Computed values

Crystal & Space group & Case & Functional & Result & experiment \\
\hline
IrRuO4 & P-42_1m & 2/2 SL & PBEsol & density of states N(E) averaged over approximately E_F ± 0.4 eV 0.481 states/eV per atom; Voigt–Reuss–Hill shear modulus 102.5 GPa; E_VRH 275.5 GPa; ν_VRH 0.343 & - \\
In6N2PAs3 & P3m1 & - & r²SCAN+SOC & density of states N(E) averaged over approximately E_F ± 0.4 eV 0.083 states/eV per atom & - \\
inverse spinel Fe3O4 & - & - & r2SCAN & density of states N(E) averaged over approximately E_F ± 0.4 eV 0.474 states/eV per atom; spin polarisation in the vicinity of the Fermi level -99.89 %; max. atomic spin moment m_s 3.962 μ_B & ordered moment 4 μB (powder, for Fe, 298 K, A (tetrahedral) site, room temperature uncertain) \\
Ba2CoO3 & Immm & - & r2SCAN & density of states N(E) averaged over approximately E_F ± 0.4 eV 0.291 states/eV per atom; spin polarisation in the vicinity of the Fermi level -64.02 %; highest phonon frequency at q = 0 for the cell used in the calculation 492.9 cm⁻¹; max. atomic spin moment m_s 1.418 μ_B & - \\
Zn2YSi2 & P4/mmm & - & SCAN & density of states N(E) averaged over approximately E_F ± 0.4 eV 0.299 states/eV per atom & - \\
Au5InF8 & I-4 & on the lattice of Ag5InF8 & r2SCAN & density of states N(E) averaged over approximately E_F ± 0.4 eV 0.390 states/eV per atom & - \\
VGe & P2_13 & - & r2SCAN & density of states N(E) averaged over approximately E_F ± 0.4 eV 0.585 states/eV per atom & - \\
NbVB4 & Pmmm & 1/1 SL & PBEsol & density of states N(E) averaged over approximately E_F ± 0.4 eV 0.402 states/eV per atom; Voigt–Reuss–Hill shear modulus 231.5 GPa; E_VRH 551.7 GPa; directionally averaged bare plasma frequency 6.399 eV; orientation-averaged ρλ product 7.086 10⁻¹⁶ Ω m²; ν_VRH 0.192 & - \\